Computed values

- cubic U3HfN4 (Pm-3m, no. 221): PBEsol mixing energy relative to UN and HfN in the Fm-3m structure -8.855 meV/atom, Poisson's ratio ν_H in the Hill approximation 0.310, aggregate compressional wave velocity V_P 5.199 km s⁻¹, transverse elastic wave velocity in the polycrystal 2.729 km s⁻¹, θ_D from elastic constants 383.9 K